Simulation summary

| formula | symmetry | system | theory | remark | result |
|---|---|---|---|---|---|
| non-crystalline In–Ga–Zn oxide with [In]:[Ga]:[Zn] = 2:3:1 | - | O atom (neighbours Ga at 1.84 Å (which has 4 O), Ga at 1.87 Å (4 O), In at 2.17 Å (5 O); 2.86 Å from the defect) at an O vacancy (charge +2; the missing O was bonded to 2 Ga and 1 Zn; nearest metals Zn at 2.2 Å, In at 2.5 Å, Ga at 2.7 Å, Ga at 3.0 Å and Zn at 3.2 Å) | HSE06 on r²SCAN geometries | such values missed their lab check; a learned potential made the glass | ¹⁷O C_Q 5.52 MHz; EFG asymmetry parameter η 0.39 |
| unpassivated, adsorbate-free Ge(001) surface, 2×1 | - | reaction GeH3SiH3(g) → GeH3* + SiH3* (dissociative adsorption; the two halves go to facing atoms of two dimer rows) at whichever two nearby dimer atoms give the lowest path (bare Ge and bare Ge), 2.56 nm² cell | HSE06-D3(BJ)//r²SCAN+rVV10 | r2SCAN+rVV10 missed its lab check on barriers | E_a from the adsorbed state 0.54 eV; E_TS relative to separated reactants -0.24 eV; backward reaction barrier 1.43 eV; overall reaction barrier, maximum energy rise from any state to a subsequent state 0.54 eV |
| extra Ti atom in organosilicate glass (SiCOH), CH2 bridge fraction 25% | - | charge +2, Fermi level at mid-gap, mean over cells' lowest sites | r²SCAN | not checked against measurements; the glass is a bond-switching model | E_sol vs. bulk Ti 2.68 eV; E_sol (ref. free Ti atom) -1.97 eV |
| a free-standing (101) film of 4 cation layers cut from polar orthorhombic (Pca21) HfO2 | - | polar axis c, with 1 × (OH⁻ added on the positive face and H⁺ added on the negative face) per 36 Å² cell | HSE06 on r²SCAN+rVV10 geometries | not checked against measurements; the bare film is only metastable | total-energy change per pair of compensating surface charges, relative to the bare film, with H2O consumed (negative if favored) -2.587 eV |
| H-decorated N_Ge near the (001) Ge–GeO2 interface | - | 4.0 Å into the Ge from interface 1 | r²SCAN | one site in one model; this method missed its lab check | bond length N-H (q = 0) 1.045 Å; N-H stretch harmonic vibrational frequency in the 0 charge state 2890 cm-1; anharmonic N-H stretch LVM frequency, charge state 0 2515 cm-1; harmonic ω(N-D) at charge state 0 2112 cm-1; anharmonic N-D stretching frequency, charge state 0 1918 cm-1 |
| interstitial H in a non-crystalline In-Sn-Zn mixed oxide (In:Sn:Zn = 1:1:1 by moles of metal) | - | 150-atom sample no. 5 | r²SCAN | a learned potential made the glass; not checked against measurements; the RPA puts such levels lower in energy | E_c − E(+1/-1) between the ground-state sites of the two charge states (q = -1: hydride only) -1.14 eV |
| bixbyite In2O3 | Ia-3 | Co on In's site, on the In site with 6 O neighbours at a mean 2.18 Å, net spin 1 μB at charge +1 and 2 μB at charge 0, in a metastable form at charge 0 | HSE | a lower electronic state was found; such energies were too low in their lab check | vertical photoluminescence energy for electron capture at charge +1 0.37 eV; vertical optical transition energy for electron ionization at q = 0 2.35 eV |
| Ag(111) slab, initially bare, with F surface coverage of 1.2 atoms per square nanometre | - | 0.86 nm² cell | r²SCAN+rVV10 | - | n_bb,broken per simulation cell 0 |
| aniline adsorbed on bare anatase TiO2(001) | - | coverage 0.78 per nm², intact | RPBE-D3//r²SCAN+rVV10 | the real surface's reconstruction is left out; the surface is metastable, as it has a lower form; a bond of the surface opens | energy of adsorption, negative when adsorption is favorable -1.76 eV |
| borophosphosilicate glass with three B and two P to 14 Si (modelled as Si28B6P4O75) | - | reaction Si-O + HBr → Si-Br + H-O of one molecule with one Si-O bond, at one 1.63 Å bond picked as typical, with the attacked Si bonded to 4 O, and the leaving O to 2 Si at an angle of 141° to the bond | transition-state theory on r²SCAN+rVV10 | not checked against measurements; the glass is a bond-switching model; may be several orders of magnitude too high; no tunnelling or back reaction | log10 of the first-order rate constant in s⁻¹ at 25 °C for a molecule adjacent to the bond -18.9; log10 of the number of reactions per bond per second at 25 °C when equilibrated with the gas at 1 bar -25.9 |
| slab model of the orthorhombic Pca21 Hf0.5Zr0.5O2 (100) surface (free-standing, 6 cation layers) | - | polar axis c, Hf and Zr in alternate planes, 1×2 cell, bare, doped with 1 Ca for Hf and 1 O vacancy per 51 Å² cell, dopants in the middle layers | PBEsol on r²SCAN+rVV10 geometries | not checked against measurements; the doped film is only metastable; includes a rearrangement of a face; its sign can depend on which middle layer the dopants took | vacuum-level offset relative to its undoped value (high-E_vac face minus low-E_vac face, labelled prior to doping) -0.20 eV |
| the reaction N2H4* → NH2NH* + H* on Ir(111) precovered with 1.9 (Cp) per nm² | - | 1.61 nm² cell | optB88-vdW//rev-vdW-DF2 | not checked against measurements; the layer has a lower arrangement that the search missed | ΔE_r (each adsorbed species calculated separately) -0.14 eV |
| SiC | F-43m | interstitial N at the Si core of the 90° Shockley partial, Burgers vector 1/6⟨112⟩, line along ⟨110⟩, glide plane (111), core structure: glide set, with the double-period reconstruction, one defect per 12.3 Å of line | HSE06 on r²SCAN geometries | not checked against measurements | thermodynamically stable defect charge state at the core, midgap Fermi level 1 e; thermodynamically stable defect charge state in bulk, midgap Fermi level 1 e; core-site defect level (+2/+1) above bulk E_v 0.70 eV; core-site defect level (+1/0) above bulk E_v 1.92 eV; core-site defect level (0/-1) above bulk E_v 2.08 eV; Fermi level above the bulk VBM at which the defect in the bulk changes between charge states +3 and +1 0.87 eV |
| α-quartz SiO2(0001) with 9.7 geminal silanols per nm² | - | band of the Si-O stretch of OH bonded to Si (mixed with the motion of the slab's own bonds; the higher in wavenumber of 2 such; one mode per cell) at the reacting site after the step O-H* + SiMe3(NMe2) → O-SiMe3* + HNMe2, 1.4 nm² cell | GGA-PBEsol | not checked against measurements; the product may have lower forms; rough, from few k-points | infrared intensity per cell, sum of the two in-plane polarizations 57 km/mol |
| gaseous SnMeBr | - | name: bromo(methyl)tin | binary-encounter-Bethe (BEB) theory on G0W0 levels//ωB97X-D3(BJ) | this method missed its lab check | maximum total ionisation cross section by electron impact 12.5 Å² |
| O interstitial near the Si(001) interface with HfO2 | - | 0.7 Å into the Si from interface 1, the upper (001) face of Si against HfO2, bonded to 2 Si at charge 0, bonded to 1 Hf + 2 Si at charge -2 | r²SCAN | one site in one model; shallow levels aren't counted | Fermi-level-independent charge state within the band gap of Si 0.00 e |
| MgZnO2 (Pmc21) with Al on 6.25% of the Zn sites (1.3×10²¹ cm⁻³) | - | ordered alloy, periodic array of neutral dopants, at the undoped r2SCAN lattice, no spin-orbit coupling | r²SCAN | the same calculation in HSE06 missed its lab check | optical bandgap increase with E_F raised rigidly in the undoped host bands to give the same electron count 1.109 eV; electron optical mass (pristine host, rigid-band model, same carrier concentration) 0.506 mₑ; unscreened plasma energy E_p for an equal density of conduction electrons in the frozen band structure of the undoped crystal 1.90 eV |
| polar orthorhombic (Pca21) HfO2 with Sr on 3.12% of the cation sites and Mo on 3.12% of the cation sites | - | stress-free, one quasi-random Hf30SrMoO64 cell | GGA-PBEsol | not checked against measurements | a 5.242 Å; unit-cell parameter b 5.032 Å; unit-cell parameter c 5.059 Å |
| zinc-blende boron nitride | - | defect pair of B-site C and B-site C, charge +1, spin 1/2, about Cs symmetry, nucleus: B with 4 N at 1.55 to 1.60 Å, 2.56 Å from the atom with the most spin, mean of 2 alike | HSE | - | e²qQ/h for ¹¹B 0.51 MHz; EFG asymmetry parameter η 0.19; spin density integrated over the atom's Voronoi cell 0.009 electrons; N_s↑ − N_s↓ in the atom's PAW sphere 0.001 electrons; site-projected net spin of p character (PAW sphere) 0.005 electrons |
| WS2 (2H, freestanding monolayer, 2% biaxial tension) with P in place of one S atom | - | - | dielectric-dependent range-separated hybrid r²SCAN | a charge is only barely stable | ground-state charge for electron chemical potential at midgap -1 e; stable charge state, max. 1 e; minimum stable defect charge q_min -1 e |
| gaseous SiHMe2 | - | name: hydridodimethylsilicon | binary-encounter-Bethe (BEB) theory on Hartree-Fock orbitals with an ωB97M-V threshold | this method missed its lab check | maximum total ionisation cross section by electron impact 9.87 Å² |
| amorphous Ga2O3 | - | O atom (bonded to 3 Ga; 2.87 Å from the defect) at an O vacancy (charge +2; the missing O was bonded to 3 Ga; nearest metals Ga at 1.7 Å, Ga at 2.1 Å, Ga at 2.8 Å, Ga at 3.1 Å and Ga at 3.6 Å) | HSE06 on r²SCAN geometries | such values missed their lab check; a learned potential made the glass; includes a lasting rearrangement of the glass | ¹⁷O C_Q 5.66 MHz |
| Al3InAs4 | P-43m | Al-site Re, an ordered alloy | DD-RSH-CAM | spin-orbit coupling matters here, and is left out; less sure for a partly filled d or f shell | E(+1/0) - E_VBM 0.78 eV; E_CBM - E(+1/0) 1.48 eV; E(0/-1) - E_VBM 1.64 eV; E_CBM - E(0/-1) 0.62 eV |
| reaction Al(CH3)2(Cp)* → Al(CH3)2* + (Cp)* on Al/Ir-terminated IrAl(110) | - | - | rev-vdW-DF2 | this method missed its lab check; an adsorbate's ring lies on the surface, and has nearly left its metal | forward activation barrier from the adsorbed reactant 0.57 eV |
| GaN (wurtzite), In content 16.7% of cation sites | - | (0001) film at -3% biaxial strain, one quasi-random Ga40In8N48 cell, uniform polarization reversal through the layered hexagonal structure | r²SCAN+rVV10 | not checked against measurements | polarization reversal barrier 666.6 meV per formula unit; ΔE between final and initial polarization states, E_final − E_initial, with dopants kept on their original sites 0.3 meV per formula unit; P_s = ΔP/2 along the c axis 142.1 μC/cm² |
| a-Ga-Zn-O (cation ratio Ga:Zn = 5:1) | - | O atom (of a hydroxyl; neighbours Ga at 1.90 Å (which has 4 O), Zn at 1.97 Å (4 O); H at 1.032 Å; 1.03 Å from the defect) at interstitial H (charge +1; as a hydroxyl; nearest metals Ga at 2.3 Å, Zn at 2.3 Å, Ga at 2.7 Å, Ga at 3.0 Å and Ga at 3.6 Å), 1 eV broadening, energy scale calibrated to ZnO's measured peak | r²SCAN with half a core hole | such values missed their lab check; a learned potential made the glass | oxygen K-edge XAS onset (0.25 Mb cross-section threshold) 533.56 eV; centre of gravity of the oxygen K-edge X-ray absorption spectrum over 528–548 eV 540.45 eV; O K-edge XAS peak position (1st of 4 peaks) 535.6 eV; energy position of oxygen K-edge XANES peak 2 of 4 538.2 eV; oxygen K-edge NEXAFS peak position (3rd peak out of 4) 542.4 eV; photon energy of the 4th of 4 absorption maxima at the oxygen K edge 546.2 eV |
| hafnium(IV) silicate | I41/amd | defect pair of Hf-site La and Hf-site Ti, in its lowest form at each charge | HSE | not checked against measurements | change in charged-state formation energy at E_F = VBM, q = -1, hydrostatic ΔV/V = -1.5% 246 meV; change in charged-state formation energy at E_F = VBM, q = -1, hydrostatic ΔV/V = +1.5% -250 meV; E_form(ε_biax = -2%) − E_form(ε_biax = 0), (001) plane, q = -1, E_F = E_V 380 meV; E_form(ε_biax = +2%) − E_form(ε_biax = 0), (001) plane, q = -1, E_F = E_V -412 meV; E_form(ε = -1%) − E_form(ε = 0), uniaxial σ ∥ [100], q = -1, E_F = E_V, lowest-energy orientation 90 meV; E_form(ε = +1%) − E_form(ε = 0), uniaxial σ ∥ [100], q = -1, E_F = E_V, lowest-energy orientation -96 meV |
| aluminium trifluoride | - | Al recoil, α-AlF3 structure, bonded to 6 F, 176-atom cell at 0 K, kicked along [-0.73 1 -0.27 0.68], 43° from pointing at a bonded neighbour, on a line that passes 0.8 Å from the F atom 3.6 Å ahead, one trajectory after a recoil of 29.7 eV | HSE06 on r²SCAN geometries | not checked against measurements | stored energy of the relaxed damage 6.55 eV |
| protonolysis reaction Hf(OH)2I2(g) + H2O(g) → Hf(OH)3I(g) + HI(g) | - | - | r²SCAN-D4//ωB97X-D3(BJ) | the same calculation in ωB97M-V missed its lab check on activation energies; the saddle lies below the separated products | H(TS) − H(separated reactants) at 298 K on the singlet (S = 0) surface 10.8 kJ/mol |
| monoclinic ZrO2 | P21/c | Cl on O's site next to Sc on Zr's site, charge +1, spin 1/2, on the O site with 3 Zr at a mean 2.09 Å, about C1 symmetry, nucleus: Zr with 6 O at 2.03 to 2.28 Å and 1 Cl at 2.54 Å, 4.92 Å from the atom with the most spin | DD-PBE0 on HSE06 geometries | this charge is never the stable one; the isotropic part is numerically unsure by about 3 MHz; the isotropic part lacks core polarization | isotropic hyperfine parameter a for zirconium-91 -9.71 MHz |
| an As vacancy near the interface of pseudomorphic In0.5Ga0.5As on InP(001) | - | 6.6 Å into the In0.5Ga0.5As from interface 1, at a site bonded to 2 Ga + 2 In | HSE | one site in one model; one charge is only metastable; not converged with the cell's size; this method missed its lab check | energy of the 0/-1 transition level relative to the valence-band edge of InP 1.15 eV; conduction band minimum of InP minus the (0/-1) charge transition level 0.17 eV; energy of the -1/-2 transition level relative to the valence-band edge of In0.5Ga0.5As 1.16 eV; conduction band minimum of In0.5Ga0.5As minus the (-1/-2) charge transition level -0.65 eV; energy of the -1/-2 transition level relative to the valence-band edge of InP 1.63 eV; conduction band minimum of InP minus the (-1/-2) charge transition level -0.31 eV |
| SiH3(NiPr2) on GaN(0001), top Ga atoms three-quarters NH2-terminated and one-quarter NH3-terminated | - | coverage 0.95 per nm², intact | ωB97M-V//r²SCAN+rVV10 | not checked against measurements; the slab has an unscreened polarization field | energy of adsorption, negative when adsorption is favorable -0.61 eV |